Calculated properties

According to r2SCAN on r2SCAN+rVV10 geometries, an N atom (in C7H18NSi, which has no bond to the surface; bonded to H, 2 C and Si; donating an H bond to O) of reacted trimethyl(pyrrolidino)silane (turned into C7H18NSi (with H from the slab, with no bond to the surface)) on amorphous SiO2 with 4.1 OH groups/nm² (at a coverage of 0.69/nm²) (remark: one small patch, and a learned potential made the glass; the surface is metastable, as it has a lower form; other products may be lower) has a ground-state Bader charge of N of -1.43 e, a Bader charge of N with the core hole (hole charge included) of -1.30 e and an adsorbate Bader electron gain in the core-hole state (overstates charge transfer) of 0.10.
According to optB88-vdW//rev-vdW-DF2, splitting of SiICH2CHCH2* into CH2CHCH2* + SiI* on the mixed nickel/silicon-terminated NiSi(111) surface (remark: not checked against measurements; the surface itself rearranges) has an energy of reaction with all species adsorbed separately of -0.68 eV.
At the LAK with a full core hole on r2SCAN geometries level, an O atom (neighbours Ga at 1.83 Å (which has 4 O), Ga at 1.83 Å (4 O), In at 2.14 Å (6 O)) in amorphous indium gallium zinc oxide with an atomic ratio of In:Ga:Zn = 2:1:2 (melt-quench model no. 3, without defects, 1 eV smearing, energy calibration from the experimental ZnO peak position) (remark: not checked against measurements; a learned potential made the glass) shows a σ_peak (O K-edge absorption, 1st of 2 peaks) of 0.84 Mb and a cross section at the 2nd of 2 maxima in the O K-edge NEXAFS of 1.33 Mb.
At the PBE0-D3(BJ)//ωB97X-D3(BJ) level, the splitting of a free CaI2 molecule into neutral CaI and I fragments (remark: not checked against measurements) shows a bond dissociation energy at 0 K of 3.63 eV.